{"formula": "F/W(110) at a coverage of 1.2 atoms/nm²", "case": "recoil ejection of F from the surface, T = 0 K, cell area A = 0.85 nm², outward recoil ⊥ surface, outermost F bound to 2 substrate W atoms", "xc": "r²SCAN", "mean length of its F-W bonds to the surface (before the kick) [Å]": 2.13, "Bader charge of the kicked F (before the kick) [e]": -0.70, "mean Bader charge of the W bonded to it (before the kick) [e]": 0.22}